BaAu$_{2}$P$_{4}$ in Fddd, orthorhombic was studied in PBE, where its magnetic moment per atom equals 0.00 μB per atom. Within r²SCAN, graţianite (Bi$_{2}$MnS$_{4}$) is found to have a D$_{calc}$ of 5.94 g/cm^3, an E$_{hull}$ (compound itself excluded from the hull) of 4 meV atom⁻¹ and a cohesive energy E$_{c}$ of 3.42 eV/atom.